Compound & Symmetry & System & Method & Remark & ΔEf [eV per atom] & observed \\
\hline
Al3Sc5 & I4/mcm, #140 & - & GAM & - & -0.2 & - \\
Al3GaSbPAs2 & Imm2, #44 & Imm2 order with 50% unlike pairs & PBEsol & - & -0.3 & - \\
LaBaN & P4/nmm, #129 & - & MACE-MPA-0 (machine-learned potential) & - & -0.8 & - \\
NbMn2Ga & Fm-3m & - & r2SCAN & - & -0.2 & - \\
C3Si3N8 & P-6, #174 & - & PET-OMAD-S (machine-learned potential) & - & -0.3 & - \\
C2N2S4 & P2_1/c, #14 & - & HSE06+D3(BJ) & doubtful: it includes the strain energy of another functional's geometry & 0.3 & - \\
MoZrSi & P-62m, #189 & - & HSE06 & doubtful: it includes the strain energy of another functional's geometry & -0.7 & - \\
TiCo3Ni2 & Amm2 & - & r2SCAN & doubtful & 0.0 & - \\
Pd2Ba3P4 & C2/m, #12 & - & PBEsol & - & -1.0 & - \\
Bi2Te3 & R-3m, #166 & - & SCAN & doubtful: it includes the strain energy of another functional's geometry & 0.0 & formation enthalpy -77.4 kJ/mol (298 K) \\
Co6RhRu3 & P3m1, #156 & - & r2SCAN & doubtful: it includes the strain energy of another functional's geometry & 0.2 & - \\
Ag2CuIn2 & C2/m & - & PBEsol & - & 0.0 & - \\
C14H12N2O4 & P-1, #2 & - & BEEF-vdW & doubtful: it includes the strain energy of another functional's geometry & -0.3 & - \\
Cu2ZnZrSe4 & I-42m & - & LAK & doubtful: it includes the strain energy of another functional's geometry & -0.8 & - \\
C4H3As3 & Pc & - & LDA & doubtful: it includes the strain energy of another functional's geometry & 0.7 & - \\
HgMg2S2Te & Imm2, #44 & - & r2SCAN & doubtful: it includes the strain energy of another functional's geometry & -1.1 & - \\
Pt2SnSi & P21/m & - & r2SCAN & - & -0.6 & - \\
HfNbIr6 & Fm-3m & - & MS1 & doubtful: it includes the strain energy of another functional's geometry & -0.7 & - \\
Cu3Ta & Pmmn, #59 & - & WC & doubtful: it includes the strain energy of another functional's geometry & 0.1 & - \\
SnCdGeO5 & C2/c, #15 & - & LAK & doubtful: it includes the strain energy of another functional's geometry & -1.9 & - \\
Ru6AgPt & P4/mmm, #123 & - & BEEF-vdW & - & 0.3 & - \\
K2SrZn2S4 & C2/m & - & PET-MAD-S 1.6 (machine-learned potential) & - & -1.5 & - \\
Pt2Ag5 & I4/mmm, #139 & - & MACE-MPA-0 (machine-learned potential) & - & 0.0 & - \\
HfGe2SiO8 & Cmmm & - & MACE-MPA-0 (machine-learned potential) & - & -2.4 & - \\
CdPb4Se2Te3 & R3m, #160 & - & PBEsol & - & -0.4 & - \\
CdAu4Ca5 & P4/mmm, #123 & - & LDA & doubtful: it includes the strain energy of another functional's geometry & -0.7 & - \\
TaGe2 & P6222 & - & OFR2 & - & -0.2 & - \\
K4AuI2Cl & P-1 & - & r2SCAN & - & -1.5 & - \\
Pd2WTiSi2 & P2_1/m, #11 & - & LDA & doubtful: it includes the strain energy of another functional's geometry & -0.6 & - \\
FeNbTa2Zr2 & C2/m, #12 & - & r2SCAN & - & 0.0 & - \\
Cu3AlPt2TaTi & Pmm2, #25 & - & OFR2 & doubtful: it includes the strain energy of another functional's geometry & -0.4 & - \\
Co7Mo2Nb4 & R3m, #160 & - & BEEF-vdW & doubtful: it includes the strain energy of another functional's geometry & -0.1 & - \\